Within r²SCAN, Hg$_{2}$KSb$_{2}$Sr (P$\bar{3}$m1, trigonal) is found to have an E$_{form}$ of -0.58 eV per atom. Within r²SCAN, Y2Co2C3 (P-4m2) is found to have an E$_{form}$ of -0.15 eV per atom. τ-B$_{6}$Ni$_{20}$Ti$_{3}$ was studied in r²SCAN, where its E$_{form}$ equals -0.43 eV per atom. Fe$_{4}$Ni$_{5}$ (I4/mmm, tetragonal) was studied in r²SCAN, where its E$_{form}$ equals -0.08 eV per atom.